Computed values

low-density a-InGaZnO4 (ρ = 4.75 g/cm³), Ga atom (bonded to 4 O; 3.99 Å from the defect) at interstitial H (charge +1; as a hydroxyl; nearest metals Ga at 2.2 Å, Zn at 2.3 Å, Zn at 2.4 Å, In at 3.1 Å and Ga at 3.1 Å); HSE06 on r²SCAN geometries (remark: such values missed their lab check; a learned potential made the glass; includes a lasting rearrangement of the glass); quadrupole coupling C_Q of ⁷¹Ga: -15.5 MHz
amorphous mixed oxide of indium, gallium and zinc in the atomic proportions 1:2:1, Ga atom (bonded to 4 O at 1.82 to 1.87 Å), defect-free quenched configuration #1; HSE06 on r²SCAN geometries (remark: such values missed their lab check; a learned potential made the glass; the sign means little, as η is near 1); quadrupole coupling C_Q of ⁷¹Ga: -14.2 MHz
non-crystalline Ga2O3, Ga atom (bonded to 4 O at 1.84 to 1.90 Å), defect-free quenched configuration #3; LAK on r²SCAN geometries (remark: such values missed their lab check; a learned potential made the glass; the sign means little, as η is near 1); quadrupole coupling C_Q of ⁷¹Ga: 15.3 MHz
amorphous In-Ga-Zn oxide (In:Ga:Zn = 1:1:2), Ga atom (bonded to 4 O; 3.43 Å from the defect) at an O vacancy (charge +2; the missing O was bonded to 1 In and 2 Ga; nearest metals In at 2.2 Å, Ga at 3.0 Å, Ga at 3.0 Å, Zn at 3.1 Å and Ga at 3.4 Å); r2SCAN (remark: such values missed their lab check; a learned potential made the glass); quadrupole coupling C_Q of ⁷¹Ga: 21.2 MHz; field-gradient asymmetry η: 0.18
amorphous mixed oxide of indium, gallium and zinc in the atomic proportions 1:3:2, Ga atom (bonded to 5 O at 1.81 to 2.04 Å), defect-free quenched configuration #7; r2SCAN (remark: such values missed their lab check; a learned potential made the glass); quadrupole coupling C_Q of ⁷¹Ga: -15.2 MHz; field-gradient asymmetry η: 0.32
amorphous mixed oxide of indium, gallium and zinc in the atomic proportions 2:2:1, Ga atom (bonded to 4 O at 1.82 to 1.93 Å), defect-free quenched configuration #2; r²SCAN with semicore states (remark: such values missed their lab check; a learned potential made the glass); quadrupole coupling C_Q of ⁷¹Ga: -19.1 MHz
amorphous In-Ga-Zn oxide (In:Ga:Zn = 2:3:1), Ga atom (bonded to 4 O at 1.83 to 1.85 Å), defect-free, quenched sample 2; LAK on r²SCAN geometries (remark: such values missed their lab check; a learned potential made the glass); quadrupole coupling C_Q of ⁷¹Ga: -7.3 MHz
a-GaZnO (Ga:Zn = 5:1), Ga atom (bonded to 5 O at 1.89 to 2.00 Å), defect-free quenched configuration #1; r²SCAN with semicore states (remark: such values missed their lab check; a learned potential made the glass); quadrupole coupling C_Q of ⁷¹Ga: 26.7 MHz
amorphous mixed oxide of indium, gallium and zinc in the atomic proportions 4:2:3, Ga atom (bonded to 4 O at 1.82 to 1.92 Å), defect-free quenched configuration #4; HSE06 on r²SCAN geometries (remark: such values missed their lab check; a learned potential made the glass); quadrupole coupling C_Q of ⁷¹Ga: -21.3 MHz
a-InGaO (In:Ga = 1:5), Ga atom (bonded to 5 O at 1.90 to 2.06 Å), defect-free quenched configuration #2; r²SCAN with semicore states (remark: such values missed their lab check; a learned potential made the glass; the sign means little, as η is near 1); quadrupole coupling C_Q of ⁷¹Ga: 17.8 MHz
amorphous mixed oxide of indium, gallium and zinc in the atomic proportions 1:4:1, Ga atom (bonded to 6 O at 1.92 to 2.05 Å), defect-free quenched configuration #2; HSE06 on r²SCAN geometries (remark: such values missed their lab check; a learned potential made the glass); quadrupole coupling C_Q of ⁷¹Ga: 10.9 MHz
amorphous In-Ga oxide (In:Ga = 3:1), Ga atom (bonded to 5 O; 2.79 Å from the defect) at interstitial H (charge -1; as H on metal; nearest metals In at 1.8 Å, In at 1.9 Å, Ga at 2.8 Å, Ga at 3.2 Å and In at 3.5 Å); r2SCAN (remark: such values missed their lab check; a learned potential made the glass; usually not the lowest form at this charge); quadrupole coupling C_Q of ⁷¹Ga: -27.8 MHz; field-gradient asymmetry η: 0.40
a-InGaO (In:Ga = 2:1), Ga atom (bonded to 4 O; 3.48 Å from the defect) at interstitial H (charge -1; as H on metal; nearest metals In at 1.8 Å, In at 2.2 Å, Ga at 2.3 Å, In at 2.6 Å and Ga at 3.5 Å); LAK on r²SCAN geometries (remark: such values missed their lab check; a learned potential made the glass; usually not the lowest form at this charge); quadrupole coupling C_Q of ⁷¹Ga: 16.6 MHz
amorphous Ga-Zn oxide (Ga:Zn = 1:1), Ga atom (bonded to 4 O; 3.90 Å from the defect) at an O vacancy (charge +2; the missing O was bonded to 2 Ga and 1 Zn; nearest metals Zn at 2.7 Å, Ga at 2.7 Å, Ga at 3.1 Å, Zn at 3.7 Å and Ga at 3.8 Å); r2SCAN (remark: such values missed their lab check; a learned potential made the glass); quadrupole coupling C_Q of ⁷¹Ga: 9.8 MHz; field-gradient asymmetry η: 0.74